| Compound | Symmetry | Method | Calculated band gap [eV] |
|---|---|---|---|
| Ca2MgAsClI2 | Pm | PBEsol+U | 1.11 |